First-principles data

| formula | symmetry | system | method | remark | result |
|---|---|---|---|---|---|
| hexagonal NTa | P-6m2 | Sn impurity, Δμi ≤ 0 and vacancy E_f ≥ 0 as the only bounds on the rich limits, no limits from other compounds | RPBE on r2SCAN geometries | the same calculation in r2SCAN missed its lab check; may not be converged with the cell's size; this route is in doubt | activation energy for N-vacancy-mediated diffusion at equilibrium under Ta-rich conditions, referenced to the most stable site 10.24 eV; activation energy for N-vacancy-mediated diffusion at equilibrium under N-rich conditions, referenced to the most stable site 15.91 eV |
| hexagonal NV | P-6m2 | Ir impurity, Δμi ≤ 0 and vacancy E_f ≥ 0 as the only bounds on the rich limits, no limits from other compounds | RPBE on r2SCAN geometries | the same calculation in r2SCAN missed its lab check; may not be converged with the cell's size; this route is in doubt | activation energy for N-vacancy-mediated diffusion at equilibrium under V-rich conditions, referenced to the most stable site 5.12 eV; activation energy for N-vacancy-mediated diffusion at equilibrium under N-rich conditions, referenced to the most stable site 10.96 eV |